Calculated properties

| crystal | space group | system | method | remark | magnetic moment [μB per atom] | expt. |
|---|---|---|---|---|---|---|
| rhombohedral Cr2Se3 | R-3c | - | DFT (PBEsol) | - | 1.2 | - |
| tetragonal CuAl2Co | P4/mmm | - | HISS | - | 0.3 | - |
| tetragonal CoO | P4_2/mmc | - | r2SCAN meta-GGA | doubtful: it relaxed to a cell whose proportions differ from the given one's by over 8% | 0.5 | - |
| TiCrNiAl | F-43m | +2.4% uniaxial strain along [001], other dimensions held | AM05 | - | 0.3 | - |
| trigonal In2Mn3VC2 | P3m1 | - | optPBE-vdW | - | 0.9 | - |
| rhombohedral CuCaF6 | R-3 | -1.6% (0001) biaxial strain | PBEsol+SOC | - | 0.1 | - |
| orthorhombic NiMg2N2 | Fmmm | - | r²SCAN+rVV10 | - | 0.0 | - |
| tetragonal ZnFeCo2 | P4/mmm | - | r²SCAN+rVV10 | - | 1.5 | - |
| Ta2FeCoNi4 | Cmmm | - | DFT-LDA | - | 0.2 | - |
| trigonal RuFe2LaSr2O9 | P-3m1 | - | SOGGA | - | 0.6 | - |
| PtNi | R-3m | - | optB86b-vdW | - | 0.5 | PtNi (disordered, Fm-3m): saturation moment per atom 0.25 μB (disordered, vibrating sample magnetometer) |
| monoclinic CuC4N2H4Cl2 | C2/m | at p = 1.5 GPa | HSE06+D3(BJ) | - | 0.1 | - |